DFT results

DFT-r2SCAN run on RuMgNd4 in F-43m (remark: metallic, and in good metals electrons carry most of the heat) finished: Pugh's ductility index (B/G) = 2.38, v_l = 3.44 km/s, shear sound velocity = 1.78 km/s, average sound velocity = 2.00 km/s, characteristic Debye temperature Θ = 193 K, minimum lattice thermal conductivity = 0.41 W/(m K)